Calculated properties

Crystal	System	Method	Remark	Electron barrier (interface that the polarization points away from) [eV]	Electron barrier (interface that the polarization points toward) [eV]	Hole barrier (interface that the polarization points away from) [eV]	Hole barrier (interface that the polarization points toward) [eV]
a shorted capacitor of wurtzite Al0.75Y0.25N (0001) between Ta-ended TaC(111) electrodes	8 cation planes thick, ordered alloy with zigzag chains of the rarer cation, rock-salt TaC strained to fit the film, abrupt single-domain model	r²SCAN+rVV10	the same calculation in HSE06 missed its lab check; the electrode is strained by up to 6.2%	0.90	1.18	2.40	2.11
zero-bias MIM junction of FE Hf0.5Zr0.5O2(001) (Pca2_1) with Mo(110) on both sides	film thickness 8 cation layers, ordered cations, bcc Mo constrained to the film's in-plane lattice, abrupt junctions, one domain, P vs. cubic fluorite, top interface fully Sc-substituted in its last cation plane and deficient by 1/2 O per cation of that plane, P toward the bottom electrode	HSE06 band edges on the r²SCAN+rVV10 line-up	this method missed its lab check	2.96	1.92	2.78	3.82
a shorted capacitor of polar (Pca21) Hf0.5Zr0.5O2 (001) between O-ended RuO2(100) electrodes	8 cation planes thick, ordered alloy, rutile RuO2 strained to fit the film, abrupt single-domain model, polarization counted from cubic fluorite, with 1 O added for each outermost cation at its top interface, polarized away from the top interface	TASK on r²SCAN+rVV10 geometries	the same calculation in HSE06 missed its lab check; sensitive to spin	4.52	2.51	0.82	2.83
a shorted capacitor of polar (Pca21) ZrO2 (001) between NiO2-ended LaNiO3(001) electrodes	8 cation planes thick, cubic perovskite LaNiO3 strained to fit the film, abrupt single-domain model, polarization counted from cubic fluorite	r²SCAN+rVV10	the same calculation in HSE06 missed its lab check; the electrode is strained by up to 5.7%; an electrode reconstructed; sensitive to spin; carriers spilled into the film in r2SCAN+rVV10, so barriers and fields reflect a pinned band edge, not the interface	4.34	4.20	0.08	0.23
MFM capacitor at V = 0 (film: Pca21 Hf0.5Zr0.5O2 (001), both electrodes: TiN (111) with Ti termination)	8 cation planes thick, ordered alloy, rock-salt TiN strained to the film, abrupt single-domain model, polarization relative to cubic fluorite, Ta in place of the metal of the electrode's first plane at the top interface, polarized away from the top interface	PBEsol with a finer k-mesh on r²SCAN+rVV10 geometries	the same calculation in HSE06 missed its lab check; the film became distorted at an interface	0.82	0.32	3.19	3.69
short-circuited LaNiO3(001)/HfO2(001)/LaNiO3(001) capacitor with a polar Pca2_1 film and NiO2-terminated electrodes	8-cation-plane film, cubic perovskite LaNiO3 lattice-matched to the film, atomically abrupt single-domain model, cubic fluorite (Fm-3m) reference for P	RPBE on r²SCAN+rVV10 geometries	the same calculation in HSE06 missed its lab check; the electrode is strained by up to 6.6%; an electrode reconstructed; sensitive to spin; a band edge is near the Fermi level in r2SCAN+rVV10, so carriers may spill into the film	4.40	4.35	0.14	0.20
zero-bias MIM junction of FE ZrO2(001) (Pca2_1) with Pd(111) on both sides	single-domain slab with 8 cation planes, fcc palladium strained to fit it, atomically abrupt interfaces, polarization measured from the cubic fluorite structure	TASK on r²SCAN+rVV10 geometries	the same calculation in HSE06 missed its lab check; the electrode is strained by up to 5.9%	2.55	3.25	2.56	1.85
zero-bias MIM junction of FE Hf0.5Zr0.5O2(001) (Pca2_1) with W(110) on both sides	8-cation-layer film, cation-ordered, strained bcc W electrodes matching the film, abrupt single domain, cubic fluorite taken as zero polarization, Ta in place of W in the top electrode's first plane, the top interface at the tail of P	PBEsol on r²SCAN+rVV10 geometries	the same calculation in HSE06 missed its lab check	1.14	1.74	2.91	2.32
short-circuited Pt(111)/Hf0.5Zr0.5O2(111)/Pt(111) capacitor with the film in the ferroelectric Pca2_1 phase	6 cation planes thick, ordered alloy, fcc Pt strained to fit the film, abrupt single-domain model, polarization counted from cubic fluorite, with Nb in place of all the outermost cations and 1/2 O added for each outermost cation at its top interface, polarized toward the top interface	HSE06 band edges on the r²SCAN+rVV10 line-up	this method missed its lab check; an electrode reconstructed; rough, as the potential in the film isn't linear; the film became distorted at an interface	2.91	2.38	2.89	3.41
MFM capacitor at V = 0 (film: Pca21 HfO2 (001), both electrodes: HfN (111) with N termination)	NaCl-type HfN strained onto a film of 8 cation planes, sharp-interface monodomain model, polarization relative to the cubic CaF₂-type structure	RPBE on r²SCAN+rVV10 geometries	the same calculation in HSE06 missed its lab check; the electrode is strained by up to 5.8%; an electrode reconstructed	2.19	2.49	2.45	2.15
metal-ferroelectric-metal stack of (001)-oriented P4mm PbZr0.5Ti0.5O3 and Rh(001) electrodes at zero bias	17 cation planes, (Zr,Ti)O2-terminated ordered alloy, face-centred cubic Rh strained to fit the film, abrupt monodomain	PBEsol with a finer k-mesh on r²SCAN+rVV10 geometries	the same calculation in HSE06 missed its lab check; the electrode is strained by up to 6.0%	1.21	0.34	1.20	2.06
wurtzite GaN(0001) capacitor with short-circuited V(110) electrodes	8 cation planes, bcc V electrodes strained to the film, single domain	PBEsol on r²SCAN+rVV10 geometries	the same calculation in HSE06 missed its lab check; an interface reacted; a band edge is near the Fermi level in r2SCAN+rVV10, so carriers may spill into the film; in GaN, electron barriers came out too high and hole barriers too low	-0.15	0.90	2.03	0.98
bottom Pt(111) / wurtzite Al0.67Sc0.33N (0001) / top Pd(111) capacitor at short circuit	8 cation planes thick, ordered alloy with zigzag chains of the rarer cation, fcc Pt and fcc Pd strained to fit the film, abrupt single-domain model, polarized toward the top interface	RPBE on r²SCAN+rVV10 geometries	the same calculation in HSE06 missed its lab check	1.60	1.60	1.32	1.33
shorted capacitor of polar (Pca21) Hf0.5Zr0.5O2 (001) on Ti-ended TiN(111) and under Ta-ended TaN(111)	8 cation planes thick, ordered alloy, rock-salt TiN and rock-salt TaN strained to fit the film, abrupt single-domain model, polarization counted from cubic fluorite, polarized toward the top interface	PBEsol with a finer k-mesh on r²SCAN+rVV10 geometries	the same calculation in HSE06 missed its lab check	0.83	1.56	3.22	2.49